## Hg2SnSiP4 (space group I-4, No. 82)
r2SCAN+rVV10 results
density: 6.07 g/cm^3
energy relative to competing phases: 28 meV atom⁻¹
cohesive energy: 3.05 eV per atom

## MgZr4O9 (space group C2/m, No. 12)
the study of doping limits (r2SCAN, against HSE06's band edges) results
EC − EF at the n-type doping limit: 0.97 eV
p-type pinning energy relative to the VBM: 1.96 eV

## monoclinic LaTaO4, (100) surface plane
the study of adsorption in HSE06 (starting from r2SCAN's structures) results
H2O adsorption energy (HSE06): -0.73 eV

## Sc8C3N (space group R-3m, No. 166), (0001) surface plane
r2SCAN+rVV10 results
surface energy σ: 1.45 J m⁻²

## Sr2AuSb (space group Fm-3m, No. 225)
r²SCAN results
mh* along the lightest direction: 0.20 m₀
mh* along the heaviest direction: 0.20 m₀
valence-band DOS effective mass: 1.00 m₀
energy separation between the highest and second-highest valence bands at the VBM k-point: 1.08 eV
closest approach in energy of the top valence band to the next lower band around the VBM: 0.99 eV
energy separation between the VBM and the opposite-spin valence band edge: 0.00 eV

## Ag3Sn2Te4 (space group C2/c, No. 15), (010) surface plane
the study of adsorption in HSE06+D4 (starting from r2SCAN+rVV10's structures) results
HSE06+D4 adsorption energy of hydrogen: 0.08 eV

## ScRhGe (space group Pnma, No. 62)
r²SCAN results
total magnetic moment per atom: 0.00 μB per atom

## Na2ZnBr4 (space group Pnma)
G₀W₀@r2SCAN (with r2SCAN's spin-orbit coupling added) results
minimum vertical band gap from one-shot GW with spin-orbit coupling: 6.51 eV
calculated G₀W₀+SOC gap difference Eg(direct) − Eg(fundamental): 0.00 eV

## AgHg2InSe4 (space group Cm, No. 8), (20-1) surface plane
r²SCAN results
remark: on the second side of (20−1), next to Hg and Se
DFT-r2SCAN reaction barrier for H2 dissociation starting from the free molecule and clean surface: 0.848 eV
final-state energy for H2 dissociation onto adjacent sites (r2SCAN): 0.21 eV
ETS for H2 dissociation in r2SCAN: 0.85 eV

## K2(NO2)(NO3) (space group P1)
HSE results
calculated VBM–CBM gap: 4.30 eV

## BaZnOSe (space group P63mc, No. 186)
r²SCAN results
separation between the STH level and the top of the valence band: 0.49 eV
STH binding energy: 0.09 eV

## ziesite (Cu2V2O7)
r²SCAN results
density: 3.87 g/cm^3
energy relative to competing phases: -7 meV atom⁻¹
cohesive energy: 5.25 eV per atom
experiment: density 3.86 g/cm³ (β (ziesite), measured specific gravity, synthetic)